DFT results

[r2SCAN+U shifted to the HSE06 gap] GaGeMoO6 in P42nm, #102: ordinary index no at 589 nm (E ⊥ c) = 2.42, refractive index along the c axis at 589 nm = 2.59
[r2SCAN shifted to the HSE06 gap] HgO3Te in P-1, #2: RI at 589 nm (46° from the c axis) = 2.21, 589 nm refractive index along an indicatrix axis inclined at 42° to b = 2.22, principal refractive index at 589 nm (26° from a) = 2.25
[r2SCAN shifted to the HSE06 gap + spin-orbit coupling] Ca3O6U in R-3, #148: ordinary index no at 589 nm (E ⊥ c) = 1.91, refractive index along the c axis at 589 nm = 1.89
[r2SCAN+rVV10 shifted to the HSE06 gap] GeI4Yb in C2/m, #12: n(589 nm) for E ⊥ bc = 2.31, refractive index along the b axis at 589 nm = 2.59, refractive index along the c axis at 589 nm = 2.59
[r2SCAN+U shifted to the HSE06 gap] Li2FeV(PO4)2F2 in P-1: RI at 589 nm (19° from the c axis) = 1.72, 589 nm refractive index along an indicatrix axis inclined at 9° to b = 1.80, principal refractive index at 589 nm (34° from a) = 1.81
[r2SCAN+rVV10 shifted to the HSE06 gap] Br2CuILi2 in Cmc21, #36: index of refraction for a-polarized light (589 nm) = 1.87, refractive index along the b axis at 589 nm = 1.89, refractive index along the c axis at 589 nm = 1.91
[r2SCAN+rVV10 shifted to the HSE06 gap] Cd3Cl8Cu in C2/m, #12: RI at 589 nm (18° from the c axis) = 1.84, refractive index along the b axis at 589 nm = 1.88, principal refractive index at 589 nm (19° from a) = 1.93
[r2SCAN shifted to the HSE06 gap] Pu2SeF4 in R-3m: ordinary index no at 589 nm (E ⊥ c) = 2.17, refractive index along the c axis at 589 nm = 2.19
[r2SCAN+rVV10 shifted to the HSE06 gap] ClF8Nb in Pcca, #54: index of refraction for a-polarized light (589 nm) = 1.65, refractive index along the b axis at 589 nm = 1.57, refractive index along the c axis at 589 nm = 1.67
[r2SCAN+rVV10 shifted to the HSE06 gap] Rb2LaNpSe4 in P2/m: index of refraction at 589 nm for light polarized perpendicular to the ab-plane = 2.25, refractive index along the b axis at 589 nm = 2.60, index of refraction for a-polarized light (589 nm) = 2.65
[r2SCAN+U shifted to the HSE06 gap] Na3O4U in I4/mmm, #139: ordinary index no at 589 nm (E ⊥ c) = 1.82, refractive index along the c axis at 589 nm = 1.92
[r2SCAN shifted to the HSE06 gap] Ge2N2O in Cmc21, #36: index of refraction for a-polarized light (589 nm) = 2.03, refractive index along the b axis at 589 nm = 1.97, refractive index along the c axis at 589 nm = 1.94 [measured: Ge2N2O (phase not stated): refractive index 1.8 (film, GeO2 layer nitrided by long ammonia anneal)]